compound	space group	system	method	remark	result
monoclinic ScIrGa2	P2_1/m	-	BEEF-vdW	doubtful: it includes the strain energy of another functional's geometry	ΔE_f -0.67 eV per atom
orthorhombic Ti5Te (100)	Cmmm	d_slab = 4.0 Å	HSE03	-	work function Φ 3.83 eV
LaScZn2	P4/mmm	Hf substituting for La, 1 in 8	r2SCAN+D3(BJ)-ATM	-	DOS within ~0.4 eV of E_F 0.845 states/eV per atom
tetragonal Sr2MgZn (110)	P4/mmm	d_slab = 8.2 Å	DFT-PBEsol	-	surface energy σ 0.58 J/m²